Calculated properties

[r2SCAN and r2SCAN+rVV10] CdTl4I6 [P4/mnc]: static relative permittivity = 21.3
[r2SCAN+U+rVV10 and HSE06] Cr2MgF12 [P-1]: static relative permittivity = 5.3
[r2SCAN+U and HSE06] V3TiO9 [Cc]: static relative permittivity = 27.7
[DFT-r2SCAN] BaSnP2O8 [C2/m]: static relative permittivity = 9.7